Computed values

Formula & System & Theory & Remark & Result \\
\hline
amorphous SiBCN with 8% H (modelled as Si28B24N54C8H10) & reaction B-C + HBr → B-Br + H-C of one molecule with one B-C bond, at one 1.57 Å bond picked as typical, with the attacked B bonded to 2 N and 1 C, and the leaving C to 2 B and 2 Si at angles of 108°, 113° and 114° to the bond & PBE0-D3(BJ) on r2SCAN+rVV10 geometries & the glass is a bond-switching model; this glass's gap and easiest reactions may be those of defects & computed Γ-point band gap of the cell before the molecule is introduced 3.82 eV; computed E$_{g}$(Γ) of the cell in the reactant complex 4.37 eV; computed zone-center band gap of the transition-state supercell 4.24 eV; computed cell bandgap at the Γ point after the reaction 4.32 eV \\
a-La$_{2}$Si$_{2}$O$_{7}$ & reaction Si-O + NH3 → Si-NH2 + H-O of one molecule with one Si-O bond, at one 1.63 Å bond picked for a low transition state, with the attacked Si bonded to 4 O, and the leaving O to 1 Si and 2 La at angles of 100° and 130° to the bond & PBE0-D3(BJ) on r2SCAN+rVV10 geometries & a learned potential made the glass; the highest of 3 saddles & computed zone-center band gap of the transition-state supercell 6.36 eV \\